Computed values

1. (101) surface of α-cristobalite SiO2 with 4.9 Q³ silanols per nm², reaction O-SiHMe2* + H2O → O-SiMe2(OH)* + H2 (co-reactant's ligand exchange; following O-H* + SiH2Me2 → O-SiHMe2* + H2; the grafted Si is bonded to one O of the surface), calculated in a cell of 1.63 square nanometers: HSE06-D3(BJ)//r2SCAN+rVV10 with a ωB97M-V cluster correction (remark: r2SCAN+rVV10 missed its lab check on barriers) energy barrier relative to the adsorbed reactants 1.65 eV, ΔE_TS (vs. separated reactants) 1.01 eV, reverse barrier height measured from the adsorbed product state 2.45 eV
2. (111)-oriented silicon in which every top surface atom carries one H atom, etch step (*Si)GeH2Cl + H2O(g) → *SiH + GeH2Cl(OH)(g) (H2O breaking the last Ge-Si back bond), computational cell spanning 1.15 nm² in the surface plane: HSE06-D3(BJ)//r2SCAN+rVV10 with a CCSD(T) cluster correction (remark: r2SCAN+rVV10 missed its lab check on barriers; a lower path may exist) activation barrier relative to the adsorbed reactants 2.05 eV, ΔE_TS vs. isolated reactants 1.85 eV, activation energy of the reverse reaction starting from the adsorbed products 1.74 eV
3. β-Si3N4(0001) with respective NH2 and NH surface densities of 6.0 and 6.0 nm⁻², reaction N-H* + Ta(OEt)5 → N-Ta(OEt)4* + EtOH (first ligand exchange), calculated in a cell of 1.50 square nanometers: rev-vdW-DF2//r2SCAN+rVV10 (remark: r2SCAN+rVV10 missed its lab check on barriers) energy barrier relative to the adsorbed reactants 0.79 eV, ΔE_TS (vs. separated reactants) -0.42 eV, reverse barrier height measured from the adsorbed product state 0.15 eV, largest energy rise from any state to any later state along the reaction coordinate, including product desorption 1.11 eV
4. bare Ge(111)-(2×2) surface with adatoms, reaction Si(SiH3)4(g) → Si(SiH3)3* + SiH3* (dissociative adsorption; Si(SiH3)3 goes to the Ge adatom and SiH3 to the Ge rest atom) at an adatom and the nearest rest atom (bare Ge and bare Ge), cell cross-section 1.66 nm² parallel to the surface: HSE06-D3(BJ)//r2SCAN+rVV10 (remark: r2SCAN+rVV10 missed its lab check on barriers) activation barrier relative to the adsorbed state 0.57 eV, energy of the transition state above the separated reactants -0.32 eV, backward reaction barrier 1.65 eV, E_a,overall (largest energy increase from any state to a later one) 0.57 eV
5. otherwise clean GaAs(111)A 2×2 surface, reaction AsH3(g) + Cl* → AsH2* + HCl(g) (exchange with a surface group; the molecule's H atom bonds to the surface group's Cl atom, and the rest of the molecule stays on the surface) at a surface Ga atom, neighbouring As capped by H, 1.66 nm² simulation cell: RPBE//r2SCAN+rVV10 (remark: not checked against measurements) activation barrier relative to the adsorbed state 1.24 eV, energy of the transition state above the separated reactants 1.19 eV, reverse reaction barrier relative to the adsorbed product state 0.23 eV, overall barrier height, largest energy difference between any state and a later, higher one, counting desorption 1.24 eV